DFT results

O-decorated bcc Mo(110)/fcc Cu(111) interface (15.5 O atoms per nm²), written bottom/top, 11:14 surface unit cells matched, mismatch strain up to 1.7%, each crystal twisted by 4° from the previous one (close-packed rows)
functional: LAK + Landauer transport
remark: the same calculation in r2SCAN missed its lab check on sharp joins of pure metals; an idealized interface
specific resistance: 8.15 fΩ m²
mean electron reflection probability (incident from the lower Mo): 90.0 %
mean electron reflection probability (incident from the upper Cu): 90.1 %
Landauer conductance per area: 0.1105 ×10¹⁵ S/m²

Σ77 (645)[11-2] symmetric tilt grain boundary in fcc Ir
functional: r2SCAN + Landauer transport
remark: this method missed its lab check
specific resistance: 0.490 fΩ m²
mean electron reflection probability: 48.5 %
Landauer conductance per area: 0.9904 ×10¹⁵ S/m²

C54 TiSi2(001) / 4 atomic planes of bcc Ta(110) / C54 TiSi2(001) junction, bottom layer first, surface-cell ratio 4:10:4, strain ≤ 1.2%, close-packed rows twisted 4° at the lower interface and 4° at the upper, axes ordered a < b < c
functional: r2SCAN + Landauer transport
remark: this method missed its lab check on sharp joins of pure metals; an idealized interface
specific resistance: 2.82 fΩ m²
mean electron reflection probability: 60.2 %
Landauer conductance per area: 0.2136 ×10¹⁵ S/m²

Σ25 (710)[001] symmetric tilt grain boundary in bcc W
functional: r2SCAN + Landauer transport
remark: this method missed its lab check
specific resistance: 0.691 fΩ m²
mean electron reflection probability: 37.9 %
Landauer conductance per area: 0.5485 ×10¹⁵ S/m²

Σ31 (651)[-111] symmetric tilt grain boundary in fcc Al
functional: PBEsol + Landauer transport
remark: the same calculation in r2SCAN missed its lab check
specific resistance: 0.294 fΩ m²
mean electron reflection probability: 29.9 %
Landauer conductance per area: 1.020 ×10¹⁵ S/m²

Σ17 (223)[1-10] symmetric tilt grain boundary in CsCl-type RuAl
functional: r2SCAN + Landauer transport
remark: this method missed its lab check on pure metals' clean boundaries
specific resistance: 0.899 fΩ m²
mean electron reflection probability: 55.4 %
Landauer conductance per area: 0.6158 ×10¹⁵ S/m²

fcc Ir(111) / one sheet of 2H-MoS2 / fcc Ir(111) junction, listed from the bottom up, matched at 4:3:4 surface cells, strained by up to 0.7%, each crystal's close-packed rows turned from the last one's by 30° then 30°, the two leads aligned, taking the sheet's zigzag rows
functional: PBEsol + SOC + Landauer transport
remark: the same calculation in r2SCAN missed its lab check on sharp joins of pure metals; an idealized interface
specific resistance: 1.78 fΩ m²
mean electron reflection probability: 76.3 %
Landauer conductance per area: 0.4284 ×10¹⁵ S/m²

Σ7 (321)[-111] symmetric tilt grain boundary in rock-salt TaC
functional: PBEsol + SOC + Landauer transport
remark: the same calculation in r2SCAN missed its lab check on pure metals' clean boundaries
specific resistance: 1.43 fΩ m²
mean electron reflection probability: 61.0 %
Landauer conductance per area: 0.4272 ×10¹⁵ S/m²

(332)[1-10] symmetric tilt GB in C11b-structure MoSi₂
functional: PBEsol + Landauer transport
remark: the same calculation in r2SCAN missed its lab check on pure metals' clean boundaries; sensitive to the cell, as the crystal has few channels
specific resistance: 14.6 fΩ m²
mean electron reflection probability: 65.3 %
Landauer conductance per area: 0.04460 ×10¹⁵ S/m²

asymmetric 41.0° grain boundary (1 -11 7)/(3 -3 1) (Σ57) in CsCl-type NiAl
functional: LAK + Landauer transport
remark: the same calculation in r2SCAN missed its lab check on pure metals' clean boundaries; a form of nearly equal energy has another resistance
specific resistance: 1.09 fΩ m²
mean electron reflection probability (incident from the (1 -11 7) grain): 52.4 %
mean electron reflection probability (incident from the (3 -3 1) grain): 53.4 %
Landauer conductance per area: 0.4869 ×10¹⁵ S/m²

Σ51 (772)[1-10] symmetric tilt grain boundary in bcc Ta
functional: r2SCAN + Landauer transport
remark: this method missed its lab check; may depend on the cell's size
specific resistance: 0.806 fΩ m²
mean electron reflection probability: 58.0 %
Landauer conductance per area: 0.7198 ×10¹⁵ S/m²

Σ83 (119)[1-10] symmetric tilt grain boundary in fcc Au
functional: PBEsol + SOC + Landauer transport
remark: the same calculation in r2SCAN missed its lab check; may include another fault beside the boundary; a lower structure may exist; may depend on the cell's size
specific resistance: 0.168 fΩ m²
mean electron reflection probability: 12.8 %
Landauer conductance per area: 0.7604 ×10¹⁵ S/m²